DFT results

When BaZrPt4 [F-43m] is calculated with PBE (remark: doubtful), the density of states within about 0.2 eV of the Fermi level is 0.426 states/eV per atom.